r2SCAN+rVV10 predicts that AgIn3Se5 [P1] has a mean net atomic charge of Ag from Bader analysis of 0.29 e, a mean net atomic charge of In from Bader analysis of 1.12 e and a mean net atomic charge of Se from Bader analysis of -0.73 e.